Simulation summary

GW (G0W0 from PBE) gives MgH4ZnO4 in P2/m (+2.4% biaxial strain in the (100) plane) a calculated energy gap of 5.40 eV.
DFT (PBEsol) gives S1 Se2 Sn3 in Cmmm, #65 an a-axis length of 5.888 Å, a b-axis length of 17.68 Å, a lattice parameter c of 5.890 Å, a density of 5.915 g/cm^3, a mean nearest-neighbour distance of 2.919 Å and a minimum distance from Se to its nearest neighbors of 2.938 Å.
DFT-LDA predicts that ordered Ir3Li3ZnSn0.5Ge0.5 in Fmm2, #42 has an E_form of -0.26 eV/atom.
revPBE+D3(BJ) predicts that ordered In0.5GaAl0.5S3 in R3, #146 has an atomic volume of 18.5 Å³/atom.